Simulation summary

crystal, system, theory, remark, result
amorphous InGaZnO_x (In/Ga/Zn molar ratio 5/1/3), "Zn atom (bonded to 5 O; 3.98 Å from the defect) at an O vacancy (charge +2; the missing O was bonded to 2 In and 2 Zn; nearest metals In at 2.1 Å, Zn at 2.2 Å, In at 2.6 Å, Zn at 2.8 Å and In at 3.4 Å)", LAK on r2SCAN geometries, "such values missed their lab check; a learned potential made the glass; the sign means little, as η is near 1", ⁶⁷Zn quadrupole coupling C_Q (eQV_zz/h) 12.9 MHz
amorphous Ga-Zn-O with Ga:Zn = 1:5, "Zn atom (bonded to 3 O; to 4 O without the defect; 2.44 Å from the defect) at an O vacancy (charge 0; the missing O was bonded to 1 Ga and 3 Zn; nearest metals Zn at 1.6 Å, Ga at 1.6 Å, Zn at 2.4 Å, Zn at 2.4 Å and Ga at 3.2 Å)", r²SCAN, such values missed their lab check; a learned potential made the glass, ⁶⁷Zn quadrupole coupling C_Q (eQV_zz/h) 46.3 MHz; asymmetry parameter of the nuclear quadrupole interaction 0.26
amorphous InGaZnO_x (In/Ga/Zn molar ratio 1/3/6), "Zn atom (bonded to 4 O; 2.89 Å from the defect) at an O vacancy (charge +2; the missing O was bonded to 1 In, 1 Ga and 2 Zn; nearest metals Ga at 2.2 Å, Zn at 2.2 Å, Zn at 2.3 Å, In at 2.5 Å and Zn at 2.9 Å)", HSE06 on r2SCAN geometries, such values missed their lab check; a learned potential made the glass, ⁶⁷Zn quadrupole coupling C_Q (eQV_zz/h) -23.3 MHz
amorphous InGaZnO_x (In/Ga/Zn molar ratio 2/3/1), "Zn atom (bonded to 4 O and 1 H; to 5 O without the defect; 1.77 Å from the defect) at interstitial H (charge -1; as H on metal; nearest metals Zn at 1.6 Å, Zn at 1.8 Å, In at 2.6 Å, Ga at 3.1 Å and Ga at 3.4 Å)", r²SCAN, such values missed their lab check; a learned potential made the glass; usually not the lowest form at this charge; includes a lasting rearrangement of the glass, ⁶⁷Zn quadrupole coupling C_Q (eQV_zz/h) 10.5 MHz; asymmetry parameter of the nuclear quadrupole interaction 0.32
amorphous In-Zn-O with In:Zn = 1:2, "Zn atom (bonded to 4 O at 1.97 to 2.00 Å), non-defective cell, melt-quench realization 3", LAK on r2SCAN geometries, such values missed their lab check; a learned potential made the glass, ⁶⁷Zn quadrupole coupling C_Q (eQV_zz/h) -15.9 MHz
amorphous Ga-Zn-O with Ga:Zn = 1:2, "Zn atom (bonded to 4 O; 1.91 Å from the defect) at an O vacancy (charge 0; the missing O was bonded to 4 Zn; nearest metals Zn at 1.5 Å, Zn at 1.6 Å, Zn at 1.9 Å, Zn at 2.2 Å and Zn at 3.1 Å)", HSE06 on r2SCAN geometries, such values missed their lab check; a learned potential made the glass, ⁶⁷Zn quadrupole coupling C_Q (eQV_zz/h) 14.9 MHz
amorphous Ga-Zn-O with Ga:Zn = 1:1, "Zn atom (bonded to 4 O; 3.42 Å from the defect) at an O vacancy holding two H (charge 0; as two H on metals; the missing O was bonded to 1 Ga and 2 Zn; nearest metals Ga at 1.8 Å, Zn at 2.0 Å, Zn at 2.1 Å, Zn at 2.8 Å and Zn at 3.7 Å)", r²SCAN, such values missed their lab check; a learned potential made the glass, ⁶⁷Zn quadrupole coupling C_Q (eQV_zz/h) -12.2 MHz; asymmetry parameter of the nuclear quadrupole interaction 0.48
amorphous In-Zn-O with In:Zn = 5:1, "Zn atom (bonded to 5 O; 3.78 Å from the defect) at an O vacancy (charge +2; the missing O was bonded to 2 In and 1 Zn; nearest metals Zn at 2.3 Å, In at 2.3 Å, In at 2.5 Å, Zn at 3.0 Å and Zn at 3.1 Å)", HSE06 on r2SCAN geometries, such values missed their lab check; a learned potential made the glass, ⁶⁷Zn quadrupole coupling C_Q (eQV_zz/h) 20.2 MHz
amorphous Ga-Zn-O with Ga:Zn = 2:1, "Zn atom (bonded to 4 O; to 5 O without the defect; 2.11 Å from the defect) at an O vacancy (charge +2; the missing O was bonded to 2 Ga and 1 Zn; nearest metals Ga at 2.1 Å, Zn at 2.1 Å, Ga at 2.5 Å, Zn at 2.8 Å and Ga at 3.1 Å)", r²SCAN, "such values missed their lab check; a learned potential made the glass; includes a lasting rearrangement of the glass; the sign means little, as η is near 1", ⁶⁷Zn quadrupole coupling C_Q (eQV_zz/h) 19.5 MHz; asymmetry parameter of the nuclear quadrupole interaction 0.96
amorphous InGaZnO_x (In/Ga/Zn molar ratio 1/1/2), "Zn atom (bonded to 4 O; 3.99 Å from the defect) (the lower in coupling of 2 such) at interstitial H (charge -1; as H on metal; nearest metals Ga at 1.6 Å, In at 2.2 Å, Zn at 2.6 Å, Zn at 2.7 Å and Ga at 3.6 Å)", r²SCAN, such values missed their lab check; a learned potential made the glass; usually not the lowest form at this charge; includes a lasting rearrangement of the glass, ⁶⁷Zn quadrupole coupling C_Q (eQV_zz/h) -19.7 MHz; asymmetry parameter of the nuclear quadrupole interaction 0.79
amorphous InGaZnO_x (In/Ga/Zn molar ratio 3/2/1), "Zn atom (bonded to 4 O; 2.98 Å from the defect) at an O vacancy holding one H (charge +1; as H on metal; the missing O was bonded to 1 In, 2 Ga and 1 Zn; nearest metals Ga at 1.8 Å, In at 2.0 Å, Ga at 2.6 Å, Zn at 3.1 Å and Ga at 3.2 Å)", HSE06 on r2SCAN geometries, such values missed their lab check; a learned potential made the glass, ⁶⁷Zn quadrupole coupling C_Q (eQV_zz/h) 39.4 MHz
amorphous InGaZnO_x (In/Ga/Zn molar ratio 2/1/3), "Zn atom (bonded to 4 O; to 5 O without the defect; 2.28 Å from the defect) at an O vacancy (charge +2; the missing O was bonded to 2 In and 1 Zn; nearest metals Zn at 2.3 Å, In at 2.3 Å, In at 2.8 Å, In at 3.1 Å and In at 3.2 Å)", HSE06 on r2SCAN geometries, such values missed their lab check; a learned potential made the glass, ⁶⁷Zn quadrupole coupling C_Q (eQV_zz/h) 32.5 MHz
"InGaZnO4 (amorphous, low density, 5.53 g/cm³)", "Zn atom (bonded to 5 O; 3.52 Å from the defect) at an O vacancy holding one H (charge -1; as H on metal; the missing O was bonded to 1 Ga and 2 Zn; nearest metals Zn at 1.2 Å, Zn at 1.8 Å, Ga at 1.9 Å, Zn at 3.3 Å and Ga at 3.8 Å)", r²SCAN, "such values missed their lab check; a learned potential made the glass; it may ionize in a larger cell; metals trap two of the electrons, and in HSE06 such forms are almost never as stable as charge +1", ⁶⁷Zn quadrupole coupling C_Q (eQV_zz/h) 8.1 MHz; asymmetry parameter of the nuclear quadrupole interaction 0.78
amorphous In-Ga-Zn oxide (In:Ga:Zn = 1:3:2), "Zn atom (bonded to 5 O; 2.17 Å from the defect) at an O vacancy (charge +2; the missing O was bonded to 2 Ga and 1 Zn; nearest metals Ga at 2.0 Å, Zn at 2.2 Å, Ga at 2.2 Å, Ga at 2.9 Å and Ga at 2.9 Å)", HSE06 on r2SCAN geometries, such values missed their lab check; a learned potential made the glass, ⁶⁷Zn quadrupole coupling C_Q (eQV_zz/h) -19.5 MHz
amorphous InGaZnO_x (In/Ga/Zn molar ratio 2/1/2), "Zn atom (bonded to 4 O; 2.83 Å from the defect) at an O vacancy holding one H (charge +1; as H on metal; the missing O was bonded to 2 In and 1 Zn; nearest metals In at 2.1 Å, Zn at 2.5 Å, Zn at 2.6 Å, In at 2.7 Å and Zn at 3.2 Å)", HSE06 on r2SCAN geometries, such values missed their lab check; a learned potential made the glass, ⁶⁷Zn quadrupole coupling C_Q (eQV_zz/h) -24.4 MHz
amorphous InGaZnO_x (In/Ga/Zn molar ratio 1/1/4), "Zn atom (with a share of the trapped electrons; neighbours O at 1.94 and 2.06 Å; nearest metal Zn at 2.50 Å; 1.07 Å from the defect) at an O vacancy with one H 2.9 Å away (charge -1; as H on metal; the missing O was bonded to 4 Zn; the metals nearest to the vacant site are Zn at 1.1 Å, Zn at 1.6 Å, Zn at 2.2 Å, Zn at 3.2 Å and Zn at 3.3 Å)", HSE06 on r2SCAN geometries, "such values missed their lab check; a learned potential made the glass; metals trap two of the electrons, and in HSE06 such forms are almost never as stable as charge +1; includes a lasting rearrangement of the glass", ⁶⁷Zn quadrupole coupling C_Q (eQV_zz/h) 40.7 MHz; asymmetry parameter of the nuclear quadrupole interaction 0.72